DFT results

YPd2Sb (Fm-3m) by DFT (r2SCAN) -> ΔH_f -0.9 eV/atom
BaSrBi2O6 (Cm) by hybrid DFT (HSE06) -> ΔH_f -1.8 eV/atom
KAg(IO3)2 (P-1) by DFT (r2SCAN) -> ΔH_f -0.6 eV/atom
CuAu2TaTe4 (P-42m) by r2SCAN+rVV10 -> ΔH_f -0.2 eV/atom
Hf2Sn3O10 (C2/m) by DFT (r2SCAN) -> ΔH_f -2.6 eV/atom
lanthanum metaborate (R3), nonmagnetic calculation by DFT-PBE -> ΔH_f -2.7 eV/atom
SrAs2O6 (P-31m) by DFT-PBE -> ΔH_f -1.7 eV/atom
CdGa4Sb4Te (Imm2) by DFT (r2SCAN) -> ΔH_f -0.3 eV/atom
MnTiI4 (P2/m) by r2SCAN+U+rVV10 -> ΔH_f -0.9 eV/atom
FeCoRuP (P4/nmm) by DFT (r2SCAN) -> ΔH_f -0.2 eV/atom
Mn2TeO6 (P-31c) by r2SCAN+rVV10 -> ΔH_f -1.7 eV/atom
Tl2LaLuO4 (P2/m) by r2SCAN+rVV10 -> ΔH_f -2.6 eV/atom